Simulation summary

When migration of the sodium interstitial in HfC (Fm-3m) is calculated with r²SCAN, the Bader charge of Na (in the lowest state) is 0.69 e, the magnetic moment of Na (in the lowest state) is 0 μB, the relaxation volume (in the lowest state) is 16.6 Å³, the shortest Na-C distance (in the lowest state) is 2.13 Å and the shortest Na-Hf distance (in the lowest state) is 2.28 Å.
When the Na_i defect in IrO2 (P42/mnm) is calculated with r²SCAN, the Bader charge of Na is 0.83 e, the magnetic moment of Na is 0 μB, the relaxation volume is 7.8 Å³, the shortest Na-O distance is 1.99 Å and the shortest Na-Ir distance is 2.40 Å.
We ran r²SCAN on migration of the sodium interstitial in ZrC (Fm-3m) and found that its Bader charge of Na (at the transition state) is 0.70 e, its magnetic moment of Na (at the transition state) is 0 μB, its relaxation volume (at the transition state) is 19.2 Å³, its shortest Na-C distance (at the transition state) is 2.02 Å and its shortest Na-Zr distance (at the transition state) is 2.15 Å.
We ran r²SCAN on Na on Cd's site next to a vacancy of Te in zinc-blende CdTe (F-43m) (charge -1, atom: Na with 3 Te at 3.04 to 3.07 Å and 2 Cd at 3.53 Å, part of the defect) and found that its Bader charge of Na (ground state) is 0.83 e.